DFT results

CuSbSe (space group Pnma, orthorhombic) / DFT (r2SCAN) / imaginary part of the interband dielectric function at 0.5 eV 10 / imaginary part of the interband dielectric function at 0.75 eV 8.1 / imaginary part of the interband dielectric function at 1 eV 8.4 / imaginary part of the interband dielectric function at 1.25 eV 9.8 / imaginary part of the interband dielectric function at 1.5 eV 9.1 / imaginary part of the interband dielectric function at 2 eV 11
La<sub>2</sub>NiGa<sub>3</sub> (space group Fmmm, orthorhombic) / DFT (r2SCAN) / imaginary part of the interband dielectric function at 3 eV 8.0 / imaginary part of the interband dielectric function at 5 eV 8.4
TaMo3 (space group Cmmm) / DFT (r2SCAN) / imaginary part of the interband dielectric function at 3 eV 22 / imaginary part of the interband dielectric function at 5 eV 19
YScPtGa (space group Amm2, orthorhombic) / DFT (r2SCAN) / imaginary part of the interband dielectric function at 0.5 eV 56 / imaginary part of the interband dielectric function at 0.75 eV 59 / imaginary part of the interband dielectric function at 1 eV 38 / imaginary part of the interband dielectric function at 1.25 eV 32 / imaginary part of the interband dielectric function at 1.5 eV 23 / imaginary part of the interband dielectric function at 2 eV 16
Nb2RuIr5 (space group Pbam) / DFT (r2SCAN) / imaginary part of the interband dielectric function at 0.5 eV 39 / imaginary part of the interband dielectric function at 0.75 eV 36 / imaginary part of the interband dielectric function at 1 eV 41 / imaginary part of the interband dielectric function at 1.25 eV 38 / imaginary part of the interband dielectric function at 1.5 eV 27 / imaginary part of the interband dielectric function at 2 eV 41
Ag<sub>2</sub>SbCl<sub>8</sub> (space group C2/m, monoclinic) / r2SCAN+rVV10 / imaginary part of the interband dielectric function at 3 eV 1.5 / imaginary part of the interband dielectric function at 5 eV 1.2
SrRh<sub>2</sub>SiAs (space group I4mm, tetragonal) / DFT (r2SCAN) / imaginary part of the interband dielectric function at 3 eV 10 / imaginary part of the interband dielectric function at 5 eV 6.2
La<sub>6</sub>As<sub>3</sub>P<sub>2</sub>S (space group C2/m, monoclinic) / r2SCAN+rVV10 / imaginary part of the interband dielectric function at 3 eV 7.4 / imaginary part of the interband dielectric function at 5 eV 7.7
SrMg<sub>4</sub>Ge<sub>2</sub> (space group P4<sub>2</sub>/mnm, tetragonal) / DFT (r2SCAN) / imaginary part of the interband dielectric function at 3 eV 15 / imaginary part of the interband dielectric function at 5 eV 4.7
TiPd<sub>2</sub>Pt<sub>5</sub> (space group Pbam, orthorhombic) / DFT (r2SCAN) / imaginary part of the interband dielectric function at 0.5 eV 109 / imaginary part of the interband dielectric function at 0.75 eV 85 / imaginary part of the interband dielectric function at 1 eV 66 / imaginary part of the interband dielectric function at 1.25 eV 64 / imaginary part of the interband dielectric function at 1.5 eV 60 / imaginary part of the interband dielectric function at 2 eV 35
PdPtZn<sub>6</sub> (space group P4/mmm, tetragonal) / DFT (r2SCAN) / imaginary part of the interband dielectric function at 0.5 eV 62 / imaginary part of the interband dielectric function at 0.75 eV 31 / imaginary part of the interband dielectric function at 1 eV 14 / imaginary part of the interband dielectric function at 1.25 eV 6.7 / imaginary part of the interband dielectric function at 1.5 eV 4.6 / imaginary part of the interband dielectric function at 2 eV 7.0
Ti<sub>6</sub>P<sub>2</sub>N (space group C2/m, monoclinic) / DFT (r2SCAN) / imaginary part of the interband dielectric function at 0.5 eV 66 / imaginary part of the interband dielectric function at 0.75 eV 36 / imaginary part of the interband dielectric function at 1 eV 29 / imaginary part of the interband dielectric function at 1.25 eV 24 / imaginary part of the interband dielectric function at 1.5 eV 25 / imaginary part of the interband dielectric function at 2 eV 23